Simulation summary

Q: What does r²SCAN+rVV10 give for a V_{B}⁰ center (site 1 of 2) in B₆CaCr₂ in Immm (27-site supercell)?
A: The density of states within about 0.4 eV of the Fermi energy is 0.382 states/eV per atom.